Simulation summary

r2SCAN+rVV10 predicts that the etch step CF4(g) → CF3 (on 1 O) + F (on 2 Zn) (CF4 breaking its C-F bond) on ZnO(10-10) (wurtzite, P6_3mc, clean surface) (1.34 nm² cell) (remark: charges from the smooth valence density) has a transition-state Bader charge q of the reacting zinc atom of 1.31 e, a transition-state Bader charge q of the reacting oxygen atom of -1.12 e, a transition-state Bader charge q of the reacting carbon atom of 2.29 e and a transition-state Bader charge q of the reacting fluorine atom of -0.60 e.